Si dangling bond with two N and one O back bonds near the Si(001)/Si$_4$O$_5$N$_2$ interface, 1.9 Å into the amorphous Si4O5N2 from interface 1, total charge 0, reaction: Si-H + NH3 → Si-NH2 + H2 by r2SCAN+rVV10 (remark: one path at one site in one model; a route with other bond changes is lower; an end point may not be fully relaxed; more than one step, with one saddle converged; not checked against measurements) -> energy of the transition state with respect to a lone neutral passivated site and a free NH$_3$ molecule 1.94 eV